Q: What does HSEsol give for tin-site gallium ($\mathrm{Ga_{Sn}}$) in rutile stannic oxide (ground-state structure at each charge state q) (remark: not checked against measurements)?
A: The lowest principal value of the force dipole tensor at defect charge q = -1, Fermi level at the top of the valence band (positive when it dilates the crystal) is -8.4 eV, the median eigenvalue of P$_{ij}$ for q = -1 and E$_{F}$ = E$_{v}$ (positive = lattice expansion) is -5.7 eV and the highest principal component of the elastic dipole tensor, P$_{max}$ (charge state -1, Fermi level at the valence band maximum, positive for expansion of the host) is -3.9 eV.

Q: What does transition-state theory on rev-vdW-DF2//r²SCAN+rVV10 (no better than guessing on published processes) give for the initial uptake of RuO4 after the inhibitor pyridine (100 Pa; a full layer wherever it stays) on pristine TiN(100) compared to amorphous Si$_{3}$N$_{4}$ bearing NH$_{2}$ (4.3 nm⁻²) and NH (4.3 nm⁻²) (partial pressure of the precursor: 10 Pa) (remark: this method missed its lab check on sticking probabilities; first steps on ideal surfaces, not a film's selectivity; one patch of a glass that a learned potential made; the limits are for a further step that takes 1 s or no time; the slab has a lower form; this approach missed its lab check on selectivity; uptake on TiN(100) may be too high)?
A: The lower end of the estimated range of log10 of the TiN(100) versus Si$_{3}$N$_{4}$ uptake-rate ratio at 350 °C is 7.8 and the upper bound on log10(r_TiN(100)/r_Si$_{3}$N$_{4}$) at 350 °C is 10.1.

Q: What does transition-state theory on ωB97M-V//r²SCAN+rVV10 give for the reaction Hf(NMe2)4 → HfC8H24N4(H)* (in which the surface's O-H bond parts, with what it took from the surface in brackets; Hf(NMe2)4 = tetrakis(dimethylamido)hafnium) at a full inhibitor layer of pyrrole (bound by pyrrole + OH* → C4H4N* + H2O; 3.3 per nm²), less one molecule per cell, on a-HfO$_{2}$ with an OH site density of 6.7 sites/nm² (supercell area 1.19 nm², p$_{gas}$ = 10 Pa) (remark: not checked against measurements; from a constrained structure, not a true saddle; one patch of a glass that a learned potential made; with estimated vibrations)?
A: The log10 of the forward rate constant from the adsorbed state (s⁻¹) at 250 °C is 11.1.

Task: estimate the r²SCAN+rVV10 result for the reaction Si-O + HF → Si-F + H-O of one molecule with one Si-O bond in BSG (Si$_{30}$B$_{8}$O$_{72}$, B:Si = 4:15) (pre-reaction complex at a representative 1.63 Å Si–O bond, attacked Si coordinated by 4 O, leaving O by 2 Si at 126° to that bond) (remark: the glass is a bond-switching model).
Answer: distance of the departing oxygen atom from the attacked silicon atom 1.65 Å, distance of the molecule's fluorine atom from the attacked silicon atom 4.01 Å, F–H distance (F from the molecule, H the transferred atom) 0.94 Å and distance of the transferred hydrogen atom from the leaving oxygen atom 1.81 Å

Task: estimate the ωB97M-V/SMD//B3LYP-D4 result for Hf-O cleavage by aqueous acetic acid in a Hf(OH)$_{3}$-OHf(OH)$_{3}$ cluster representing HfO$_{2}$ (3 additional explicit H₂O, etchant at 1 mol L⁻¹, path starting with binding of the new group at the metal center) (remark: this method missed its lab check; includes the metal's uptake of water; the metal may hold too few waters; forms with a further bridge, which can be much lower, were left out).
Answer: electronic energy of the product complex relative to the isolated reactants -160.9 kJ mol⁻¹

Task: estimate the RPBE + transition-state theory with r²SCAN vibrations result for a platinum self-interstitial ($\mathrm{Pt_{i}}$) in Pt$_{2}$Al$_{3}$ (P$\bar{3}$m1) (remark: the same calculation in r2SCAN missed its lab check on diffusion in compounds).
Answer: base-10 logarithm of the point-defect diffusivity (cm²/s) at 300 °C for migration within the basal plane -18.7

Task: estimate the r²SCAN with a full core hole result for an O atom (neighbours Zn at 1.96 Å (which has 4 O), Zn at 1.98 Å (4 O), Zn at 2.02 Å (4 O), Zn at 2.07 Å (5 O)) in a-InGaZnO (In:Ga:Zn = 1:1:4) (defect-free quenched configuration #4, spectral broadening 1 eV, measured ZnO peak used as the energy calibration standard) (remark: such values missed their lab check; a learned potential made the glass).
Answer: rising-edge energy at 0.25 Mb in the O K-edge absorption spectrum 531.93 eV, centre of gravity of the oxygen K-edge X-ray absorption spectrum over 528–548 eV 538.51 eV, energy of the 1st of 4 peaks in the oxygen K-edge X-ray absorption spectrum 534.6 eV, position of the 2nd of 4 oxygen K-edge absorption peaks 538.0 eV, oxygen K-edge NEXAFS peak position (3rd peak out of 4) 540.9 eV and O K-edge XANES peak energy (peak 4 of 4) 544.3 eV

Q: What does r²SCAN+rVV10 give for bis(acetylacetonato)dioxomolybdenum adsorbed on NH$_{2}$/NH$_{3}$-terminated AlN(0001), with NH$_{2}$ on 3/4 and NH$_{3}$ on 1/4 of the topmost Al atoms (supercell area of 1.00 nm²) (remark: crowded by its periodic images; the polar slab has an unscreened field)?
A: The shortest distance from the molecule's O to the surface's H is 2.17 Å and the Q$_{Bader}$(adsorbate) is -0.02 e.

Q: What does HSE06 give for the H interstitial near the interface between HfO$_{2}$/SiO$_{2}$ and Si$_{0.75}$Ge$_{0.25}$(001) strained to Si (1.6 Å into the amorphous SiO2 from interface 4, the lower (001) face of Si0.75Ge0.25 against SiO2, bonded to 1 O at charge +1, bonded to 1 Si at charge -1) (remark: one site in one model)?
A: The total spin moment in charge state -1 is 0.00 μB, the nearest-neighbour distance of the H atom (H–Si), q = -1 is 1.497 Å and the atomic charge of H in the intrinsic atomic orbital basis, charge state -1 is -0.17 e.

Q: What does ωB97M-V//ωB97X-D3(BJ) give for gaseous GeH(OH)2 (name: hydridodihydroxogermanium)?
A: The germanium 4p content of the orbital vacated by vertical electron removal is 39 %, the oxygen 2p content of the orbital vacated by vertical electron removal is 25 %, the germanium 4s content of the orbital vacated by vertical electron removal is 19 %, the hydrogen 1s content of the orbital vacated by vertical electron removal is 12 %, the fraction of the orbital vacated by vertical ionization not spanned by the occupied free-atom shells is 5 % and the rms radius of the orbital vacated by ionization without geometry relaxation is 1.7 Å.

Task: estimate the PBEsol result for the step along [1-11] on the (110) surface of RuAl (Pm-3m) (unreconstructed, one layer high, from the vicinal (4 3 -1) surface with terraces 8.5 Å wide) (remark: the same calculation in r2SCAN+rVV10 missed its lab check).
Answer: energy to form one repeat length of step edge 826 meV and step energy per unit length 160.1 meV/Å

Q: What does RPBE + transition-state theory with r²SCAN vibrations give for the Cu adatom on Al/Cu-terminated D513 Cu2Al3(10-10) (ideal cut, lowest-energy termination) (remark: the same calculation in r2SCAN missed its lab check on pure metals' adatoms; its lowest form is Cu on Al's site plus Al adatom; a lower form of the defect may exist; this ideal face wouldn't be stable in equilibrium)?
A: The lg D$_{defect}$ (D in cm²/s, 300 °C, ⊥ [010]) is -7.3, the lg(δD) for surface mass transport, δD in cm³/s, T = 100 °C, across [010], stoichiometric crystal is -22.6, the lg(δD) for surface mass transport, δD in cm³/s, T = 300 °C, across [010], stoichiometric crystal is -18.3 and the lg(δD) for surface mass transport, δD in cm³/s, T = 400 °C, across [010], stoichiometric crystal is -17.1.

Q: What does HSE06 on r²SCAN+rVV10 geometries give for a single BN sheet on a polar monolayer Ga$_{2}$Se$_{3}$ substrate of the α-In$_{2}$Se$_{3}$ structure type (√7×√7 on √3×√3 cells, rotated by 11°, the polar layer strained to fit, the polar layer's dipole towards BN, which lies on its fourfold side) (remark: not checked against measurements)?
A: The calculated E$_{g}$ is 1.79 eV.

Task: estimate the rev-vdW-DF2 result for the bond-breaking step that turns adsorbed Al(CH$_{3}$)$_{2}$Cl$_{2}$ into adsorbed Al(CH$_{3}$)$_{2}$Cl plus chlorine adatom on Al/Ni-terminated NiAl(110) (remark: this method missed its lab check).
Answer: energy barrier for the surface reaction from the adsorbed initial state 0.34 eV

Task: estimate the r²SCAN+rVV10 result for the polar Pca2₁ phase of Hf$_{0.5}$Zr$_{0.5}$O$_{2}$ with 12.5 cat.% Gd and compensating vacancies on 3.12% of O sites ((111) film, -2% epitaxial strain, one Hf$_{14}$Zr$_{14}$Gd$_{4}$O$_{62}$ SQS supercell).
Answer: mass density 8.286 g/cc and effective polar phonon frequency ω$_{eff}$ 301 1/cm

Task: estimate the r²SCAN molecular dynamics result for one impact of a neutral 25 eV Ar atom on Si$_{3}$N$_{4}$ (amorphous, rearranged, with NH$_{2}$ and NH) (incident along the normal, aimed at a point 0.1 Å from the highest Si atom, on a line that passes 0.60 Å from H 0.7 Å above the top and 0.66 Å from N at the top, slab at 0 K, depths below the host's highest atom, negative above it) (remark: the total energy wasn't well conserved; one trajectory, not a mean; a learned potential made the glass).
Answer: kinetic energy of the substrate at t = 36.8 fs 13.07 eV, kinetic energy of the substrate at t = 50.7 fs 7.86 eV, kinetic energy of the substrate at t = 80.8 fs 8.74 eV, kinetic energy of the substrate at t = 108.7 fs 8.91 eV, kinetic energy of the substrate at t = 153.9 fs 7.10 eV and kinetic energy of the substrate at t = 174.7 fs 8.25 eV

Q: What does ωB97M-V//ωB97X-D3(BJ) give for loss of CO⁺ from gaseous Mo(C$_{2}$H$_{4}$)(CO)⁺ to leave neutral Mo(C$_{2}$H$_{4}$) (remark: not checked against measurements; a ground state's spin is unsure)?
A: The ΔE of dissociation at 0 K is 9.04 eV.

Task: estimate the rev-vdW-DF2 result for CH3C(C)NH2 adsorbed on Rh(111).
Answer: net Bader charge of the adsorbate -0.21 e, work function change upon adsorption at one adsorbate per 1.01 nm² -1.07 eV and highest-frequency harmonic mode of the adsorbate 3402 1/cm

Q: What does r2SCAN give for oxygen-site chlorine ($\mathrm{Cl_{O}}$) in β-gallia (C2/m) (q = +1, 3-fold coordinated O site, host O–Ga bond lengths 1.84–1.94 Å) (remark: such values missed their lab check)?
A: The initial-state O 1s core-level shift (CLS) in binding energy vs. pristine bulk, mean over 2 atoms 2.8 Å from the defect centre is 0.23 eV, the mean O 1s BE shift vs. defect-free bulk in the initial-state approximation (2 atoms 2.9 Å from the defect centre, lower-valued of 2 groups at this distance) is 0.38 eV, the initial-state O 1s core-level binding energy shift relative to the pristine crystal for an atom 2.9 Å from the defect center (higher value of 2 inequivalent site types at that distance) is 0.64 eV, the initial-state O 1s core-level binding-energy shift relative to the perfect crystal (single atom 3.0 Å from the defect center, lower value of the 2 inequivalent sites at that distance) is 0.50 eV, the initial-state O 1s core-level binding energy shift relative to the pristine crystal, averaged over 2 atoms at 3.0 Å from the defect center (higher value of 2 inequivalent site types at that distance) is 0.56 eV and the mean O 1s BE shift vs. defect-free bulk in the initial-state approximation (2 atoms 3.1 Å from the defect centre, lower-valued of 2 groups at this distance) is 0.36 eV.

Q: What does r²SCAN + T-matrix and Boltzmann transport give for phosphorus-site fluorine ($\mathrm{F_{P}}$) in zinc-blende indium(III) phosphide (q = +2, F relaxed off-site, no electron–phonon scattering, defect density 1e20 cm⁻³) (remark: this method missed its lab check on dopants that give free carriers; rough, as a distortion around the defect is nearly unstable)?
A: The mean rate of pure mass-difference scattering of phonons by defects at 0.5 THz is 0.00054 ns⁻¹, the mean rate of pure mass-difference scattering of phonons by defects at 1 THz is 0.011 ns⁻¹, the mean rate of pure mass-difference scattering of phonons by defects at 1.5 THz is 0.091 ns⁻¹, the mean rate of pure mass-difference scattering of phonons by defects at 2 THz is 0.47 ns⁻¹ and the mean rate of pure mass-difference scattering of phonons by defects at 3 THz is 0.35 ns⁻¹.

Task: estimate the PBEsol result for Nb5/W(110) (lowest total energy among the structures sampled, no cluster-surface reaction) (remark: the same calculation in r2SCAN+rVV10 missed its lab check).
Answer: energy gain per atom on clustering of isolated adatoms (positive if clustering is favorable) 0.51 eV, reaction energy for cluster(N) → cluster(N−1) + isolated adatom, all adsorbed 0.49 eV, energy per atom relative to the bulk metal 0.11 eV and dissociation energy into adsorbed 3-atom and 2-atom clusters 0.85 eV

Task: estimate the ωB97X-D3(BJ) result for the transition state for the gas-phase addition reaction MoO$_{2}$Cl$_{2}$ + H$_{2}$ → Mo(OH)$_{2}$Cl$_{2}$ (reaction path with spin multiplicity 1).
Answer: d(H–H) of the breaking bond 1.07 Å, Mayer bond order of the breaking H-H bond 0.42, interatomic distance R(H-O) of the incipient bond 1.27 Å and Mayer bond order (MBO) of the H–O bond being formed 0.45

Q: What does RPBE//rev-vdW-DF2 give for SiHOH adsorbed on Mo(111) (remark: the same calculation in rev-vdW-DF2 missed its lab check)?
A: The E$_{form}$ (ref. H$_{2}$O(g), SiH$_{4}$(g), H$_{2}$(g)) is -2.29 eV.

Q: What does PBEsol on HSE06 geometries give for an aluminum–nitrogen defect pair ($\mathrm{Al_{Zn}}$–$\mathrm{N_{O}}$) in indium gallium zinc oxide (InGaZnO$_{4}$) (P2/m) (Ga and Zn ordered in rows, charge +1, spin 1/2, on the O site with 2 Ga and 2 Zn at a mean 2.03 Å, about Cs symmetry, nucleus: Al with 4 O at 1.79 to 2.22 Å and 1 N at 1.91 Å, part of the defect, 1.91 Å from the atom with the most spin)?
A: The aluminum-27 nuclear quadrupole coupling eQV_zz/h is 6.05 MHz and the site spin magnetisation (Voronoi-cell integration) is -0.004 electrons.

Task: estimate the rev-vdW-DF2//r²SCAN+rVV10 result for H2O adsorbed on a full inhibitor layer of aniline (bound by aniline → C6H6N* + ½ H2; 2.0 per nm²) on pristine Co(0001) (supercell area of 1.47 nm²) (remark: r2SCAN+rVV10 missed its lab check on layers' densities and losses; includes a rearrangement of the surface).
Answer: adsorption energy for molecular (undissociated) adsorption, negative if favorable -0.48 eV

Q: What does B2GP-PLYP-D3(BJ)//ωB97X-D3(BJ) give for the gas-phase ion-pair formation e⁻ + GaH2(NEt2) → GaH2⁻ + NEt2⁺ (rearranged) + e⁻ (remark: not checked against measurements)?
A: The reaction threshold energy from thermochemistry at 0 K is 7.48 eV.

Task: estimate the r2SCAN result for Si$_{3}$Ge:As (P-4m2, [As] = 3.8×10²⁰ cm⁻³, 3.12% of Ge sites) (non-SOC calculation, ordered alloy host at its undoped r2SCAN lattice constants, periodic neutral impurity array) (remark: the same calculation in HSE06 missed its lab check; the sampled k-points may miss some valleys).
Answer: Fermi energy E$_{F}$ above the valence-band maximum (VBM) 0.800 eV, optical effective mass of the conduction electrons 0.427 m₀ and unscreened plasma frequency 1.10 eV

Task: estimate the rev-vdW-DF2 result for the reaction SiH2* → SiH* + H* on Si-terminated Mo5Si3(110) (remark: not checked against measurements).
Answer: energy change of the surface reaction, each species adsorbed on its own -0.30 eV

Q: What does PBEsol on r²SCAN+rVV10 geometries give for a freestanding ($\bar{1}$01)-oriented monoclinic Hf$_{0.5}$Zr$_{0.5}$O$_{2}$ (P21/c) thin film with a thickness of 8 cation layers (Hf and Zr on alternating planes, each surface covered with 3 HF per 35 Å² cell) (remark: not checked against measurements; sensitive to the arrangement of H)?
A: The absolute vacuum-level difference between the two surfaces is 0.00 eV.

Task: estimate the r²SCAN with a full core hole result for an O atom (neighbours Zn at 1.97 Å (which has 4 O), In at 2.17 Å (6 O), In at 2.17 Å (6 O), In at 2.22 Å (5 O)) in non-crystalline In-Zn oxide of metal composition In:Zn = 1:1 (defect-free quenched configuration #3, spectral broadening 1 eV, measured ZnO peak used as the energy calibration standard) (remark: not checked against measurements; a learned potential made the glass).
Answer: cross section at the 1st of 2 maxima in the O K-edge NEXAFS spectrum 0.93 Mb and O K-edge XAS peak cross-section (peak 2 of 2) 0.81 Mb

Task: estimate the scalar-relativistic r²SCAN result for the isolated neutral Cl–Ru diatomic system (lowest state found, a positive value means Ru is the positive end of the dipole).
Answer: electric dipole moment μ(r = 1.2 Å) 0.92 D, electric dipole moment μ(r = 1.3 Å) 0.99 D, electric dipole moment μ(r = 1.4 Å) 1.00 D, electric dipole moment μ(r = 1.5 Å) 1.30 D, electric dipole moment μ(r = 1.6 Å) 1.49 D and electric dipole moment μ(r = 1.8 Å) 2.15 D

Q: What does r²SCAN+rVV10 give for a short-circuited thin-film capacitor of (001)-oriented P4mm BaTiO$_{3}$ contacted by the RuO$_{2}$ planes of two SrRuO$_{3}$(001) electrodes (25 cation planes thick, ending in BaO, cubic perovskite SrRuO3 strained to fit the film, abrupt single-domain model, at the interface that the polarization points away from) (remark: not checked against measurements)?
A: The interfacial O–Ru contact density (O in the film, Ru in the electrode) is 6.4 per nm², the closest O(film)···Ru(electrode) contact is 1.96 Å, the average O(film)–Ru(electrode) bond length is 1.96 Å, the interfacial Ba–O contact density (Ba in the film, O in the electrode) is 25.4 per nm², the closest Ba(film)···O(electrode) contact is 2.89 Å and the average Ba(film)–O(electrode) bond length is 2.89 Å.